First-principles data

When a surface O atom (bonded to 3 Al; accepting an H bond from N; 2.5 Å below the adsorbate-free surface's top heavy atom) beside reacted ZrCp(NMe2)3 (turned into C11H24N3Zr (with H from the slab, on O)) on a-Al2O3 (7.2 OH/nm²) (surface coverage 0.45 nm⁻²) is calculated with PBEsol ΔSCF on r²SCAN+rVV10 geometries (remark: its lab check passed, but had no case like this; one small patch, and a learned potential made the glass; the surface is metastable, as it has a lower form; other products may be lower), the O 1s binding energy (referenced to the vacuum level of the adsorbate-free surface, calibrated to one measured line) is 535.51 eV and the O 1s binding energy shift relative to the substrate peak is -0.53 eV.